{"compound": "cubic diamond (C)", "system": "O substitutional neighboring a Sn substitutional, charge -1, spin 1/2, about C1 symmetry, nucleus: C with 4 C at 1.52 to 1.55 Å, 2.3 Å from the atom with the most spin", "method": "r²SCAN on HSE06 geometries", "remark": "in a test radical the isotropic part was over 25% off the all-electron value", "isotropic ¹³C hyperfine coupling a [MHz]": 24.4, "axial ¹³C hyperfine coupling b (A∥ = a + 2b) [MHz]": 2.46}
{"compound": "4H-SiC", "space_group": "No. 186", "system": "antisite C on the Si sublattice neighboring a F-on-C substitution, 4H polytype, charge +2, spin 1/2, on the hexagonal site of Si and the quasi-cubic site of C, about Cs symmetry, nucleus: C with 3 C at 1.56 to 1.57 Å, part of the defect and with the most spin", "method": "DFT-HSE06", "isotropic ¹³C hyperfine coupling a [MHz]": 102, "axial ¹³C hyperfine coupling b (A∥ = a + 2b) [MHz]": 58.2, "net spin on the atom (in its Voronoi cell) [electrons]": 0.556, "net s spin on the atom (in its PAW sphere) [electrons]": 0.025, "net p spin on the atom (in its PAW sphere) [electrons]": 0.317}